Compound  Theory  Shortest interatomic distance to Cu at the equilibrium adsorption site (lowest in energy) [angstrom]  Adatom height at the lowest-energy site, relative to the outermost atom of the clean surface [angstrom]  Bader charge at the most stable site [e]  Adatom spin moment magnitude (Hirshfeld) at the preferred adsorption site [Bohr magnetons]  Relative energy of the hcp site with respect to the fcc site [eV]
a single Mg adatom on Cu(111)  r2SCAN+rVV10  2.54  2.04  1.09  0.00  0.006